DFT results

| Compound | Space group | Method | Computed band gap E<sub>g</sub> [eV] |
|---|---|---|---|
| Mg2 Pd1 Y3 | P4/mmm | hybrid DFT (HSE06) | 0.0 |